Simulation summary

[DFT-r2SCAN] Al (space group #225), Ar bound to a monovacancy, Ar at a site neighboring 12 Al: net Bader charge of argon = -0.32 e, argon atomic volume V from Bader partitioning = 17.6 Å³
[r2SCAN+rVV10] Sc₂O₃ glass, one Ar atom, guest stationary in the most stable position of one cell, its centre 2.08 Å from the nearest atom of the empty glass, nearest guest–host pair Ar–O at 2.66 Å (remark: a learned potential made the glass; bonds of the glass change): QTAIM charge of Ar = -0.05 e, maximum host-atom displacement = 1.05 Å, strain energy stored in the glass = 0.39 eV, residual strain energy E_strain after removing the gas = 0.08 eV
[r2SCAN+rVV10] amorphous WO3, one Ar atom, at one cell's bottleneck, centred 2.92 Å from the nearest atom of the undisturbed glass, closest contact Ar to O 2.99 Å, at the transition state (remark: a learned potential made the glass; its cells are open ones, with large voids): QTAIM charge of Ar = 0.01 e, maximum host-atom displacement = 0.14 Å, strain energy stored in the glass = 0.02 eV